Simulation summary

NiPtCl₆ (nickel platinum chloride) (No. 148) was studied in r²SCAN+U (remark: the magnetic order is undecided), where its magnetic moment equals 0.2 μB/atom. the V-Rh compound V₃Rh (No. 223) was studied in r²SCAN, where its mean binding energy of N in the voids equals 1.35 eV per atom, its swelling on filling with N equals 35.0 %, its N atoms taken up per formula unit equals 3, its energy above rivals once filled with N equals 373 meV per atom and its mean binding energy of the N that fills it equals 1.35 eV.